DFT results

crystal, symmetry, system, theory, remark, total spin magnetic moment of the cell [μB], max. atomic spin moment m_s [μB]
ordered Mg0.25Cd0.75Po, #121, "Ag substitutional on Mg, site fraction 1/4", GAM, doubtful, 0.468, 0.042
Sr3SeTe2, C2/m, "P substituting for Se, 1 in 5", PBEsol, doubtful, 0.250, 0.060
calcium silicon nitride, #122, "neutral Ca vacancy defect, 64-atom supercell", r2SCAN, -, 2, 0.150
BaSc2O4, I41/amd, "Pb substituting for Sc, 1 in 8", r2SCAN, doubtful, 0.500, 0.087